Compound & Space group & System & Method & Remark & Energy of formation [eV] \\
\hline
Cd3 Ga2 Hf1 O8 & #8 & neutral vacant O site (VO) (site 4 of 8), 28-atom cell, from the pure elements & HSE06 hybrid DFT & - & 2.4 \\
ordered Sn$_{0.1}$Si$_{0.9}$ & #82 & neutral Si-on-Sn antisite (SiSn), 40-atom cell, Sn-rich & DFT-LDA & doubtful: it includes the strain energy of another functional's geometry & -0.1 \\
Ag1 Cu4 F8 & #12 & neutral vacant Cu site (VCu) (site 2 of 2), 26-atom cell, from the pure elements & r2SCAN meta-GGA & doubtful & 0.6 \\
BaPd4SnP2 & P4/mmm & neutral P-on-Pd antisite, 32-atom cell, from the pure elements & GGA-PBEsol & - & 0.8 \\
Cu1 Pd1 Sc2 & #123 & neutral vacant Sc site (VSc), 32-atom cell, from the pure elements & r2SCAN meta-GGA & - & 2.3 \\
ordered Mg$_{0.5}$Zn$_{0.5}$In$_{2}$O$_{4}$ & #160 & neutral vacant O site (VO) (next to 2 In, 1 Mg and 1 Zn), 28-atom cell, from the pure elements & r2SCAN meta-GGA & - & 4.6 \\
Si1 Te3 Y1 & - & neutral Si-on-Te antisite (SiTe) in a sheet, 40-atom cell, from the pure elements & r2SCAN meta-GGA & - & 3.4 \\
Ge3 Ru1 V12 & #47 & neutral vacant vanadium site (Va$_\text{V}$) (site 3 of 5), 32-atom cell, from the pure elements & GGA-PBEsol & - & 2.6 \\
SrYO & P-1 & neutral O vacancy (site 1 of 2), 36-atom cell, from the pure elements & MS1 & doubtful: it includes the strain energy of another functional's geometry & 6.5 \\
Hf5 Sb3 & #69 & neutral vacant Hf site (VHf) (11-fold site), 32-atom cell, Hf-rich & HSE06 hybrid DFT & doubtful: it includes the strain energy of another functional's geometry & 2.3 \\
Fe4 Ge2 Hf1 & #136 & neutral vacant Fe site (VFe), 28-atom cell, from the pure elements & r2SCAN meta-GGA & - & 0.6 \\
Ge2 Ni3 Si1 Ti3 & #189 & neutral Si-on-Ge antisite (SiGe), 27-atom cell, from the pure elements & GGA-PBEsol & - & -0.4 \\
Ga2 La1 Mg1 Ni2 & #164 & neutral vacant Ga site (VGa), 24-atom cell, from the pure elements & HSE06 hybrid DFT & doubtful: it includes the strain energy of another functional's geometry & 2.2 \\
Ag1 Al4 Cu2 Ir1 & #156 & neutral Al-on-Ir antisite (AlIr), 32-atom cell, from the pure elements & OFR2 & doubtful: it includes the strain energy of another functional's geometry & 3.1 \\
MgMn2Te4 & I41/amd & neutral Mn vacancy, 28-atom cell, from the pure elements & HSE06 hybrid DFT & doubtful: it includes the strain energy of another functional's geometry & 3.2 \\
Os1 Si3 Th1 & #107 & neutral Th-on-Os antisite (ThOs), 25-atom cell, from the pure elements & GGA-PBEsol & - & 5.4 \\
Mo4SSeTe6 & Cm & neutral Se-on-Te antisite (site 3 of 6), 24-atom cell, from the pure elements & r²SCAN+rVV10 & - & -0.7 \\
Mg1 Pd1 Zr1 & #157 & neutral B interstitial defect (B$_\text{i}$), 27-atom cell, from the pure elements & SCAN+rVV10 & doubtful: it includes the strain energy of another functional's geometry & -0.1 \\
Ge1 Mo3 Nb3 Sn1 & #146 & neutral Ge-on-Sn antisite (GeSn), 32-atom cell, from the pure elements & PET-MAD-S 1.6 (machine-learned potential) & - & -0.8 \\
Gd2ZnO4 & C2/m & neutral Gd vacancy (site 2 of 2), 28-atom cell, from the pure elements & r2SCAN meta-GGA & doubtful: the cell isn't fully relaxed & 13.9 \\
YRuSi & P4/nmm & neutral Ru interstitial, 24-atom cell, from the pure elements & HSE06 hybrid DFT & doubtful: it includes the strain energy of another functional's geometry & 1.1 \\
C1 Mg1 Ti2 & #194 & neutral vacant Mg site (VMg), 32-atom cell, from the pure elements & LAK & doubtful: it includes the strain energy of another functional's geometry & 2.0 \\
Al1 C2 Sn1 Ti4 & #187 & neutral vacant Al site (VAl), 32-atom cell, from the pure elements & r2SCAN meta-GGA & - & 3.0 \\
Cd5Zn2S4Se3 & R3m & neutral Se vacancy (site 1 of 3), 42-atom cell, from the pure elements & HSE06 hybrid DFT & doubtful: it includes the strain energy of another functional's geometry & 2.6 \\
Cd3 O7 Zn4 & #8 & neutral Cd-on-Zn antisite (CdZn) (site 1 of 4), 28-atom cell, from the pure elements & HSE06 hybrid DFT & - & 1.2 \\
As3 Ga3 Y10 & #189 & neutral Ga-on-Y antisite (GaY) (8-fold site), 32-atom cell, from the pure elements & MACE-MPA-0 (machine-learned potential) & - & 0.7 \\
Ag1 Ca1 H6 Rh1 & #216 & neutral vacant Ag site (VAg), 72-atom cell, from the pure elements & GGA-PBEsol & - & 1.8 \\
CaIrNi & C2/m & neutral Ir vacancy, 36-atom cell, from the pure elements & HSE06 hybrid DFT & doubtful: it includes the strain energy of another functional's geometry & 1.9 \\
Ru5CoAl6 & P4/mmm & neutral Co-on-Ru antisite (site 2 of 3), 24-atom cell, from the pure elements & r2SCAN meta-GGA & - & 0.5 \\
Ga2 Mg3 Pd1 Y3 & #157 & neutral interstitial Y (Y$_\text{i}$), 27-atom cell, from the pure elements & OFR2 & doubtful: it includes the strain energy of another functional's geometry & 2.5 \\
ordered Ga$_{0.25}$Al$_{0.75}$Sb & #156 & neutral vacant Sb site (VSb) (site 1 of 4), 32-atom cell, from the pure elements & PET-OMat-S (machine-learned potential) & - & 3.1 \\
Ba2 Ga3 Pt4 Sn1 & #115 & neutral Sn-on-Pt antisite (SnPt) (site 2 of 3), 30-atom cell, from the pure elements & GGA-PBEsol & - & 0.9 \\